Within transition-state theory on r2SCAN+rVV10 (no better than guessing on published processes), the initial uptake of RuO4 after the inhibitor butyl(dimethylamino)dimethylsilane (100 Pa; a full layer wherever it stays) on clean Ru(0001) vs. amorphous SiO<sub>2</sub> with 4.1 OH/nm² (precursor at 10 Pa) (remark: this method missed its lab check on sticking probabilities; first steps on ideal surfaces, not a film's selectivity; one patch of a glass that a learned potential made; the slab has a lower form; this approach missed its lab check on selectivity; uptake on Ru(0001) may be too high; uptake on SiO2 may be too high) is found to have a decadic logarithm of the uptake rate ratio r(Ru(0001))/r(SiO<sub>2</sub>) at 150 °C of 8.4, a decadic logarithm of the uptake rate ratio r(Ru(0001))/r(SiO<sub>2</sub>) at 250 °C of 7.3 and a decadic logarithm of the uptake rate ratio r(Ru(0001))/r(SiO<sub>2</sub>) at 350 °C of 7.3.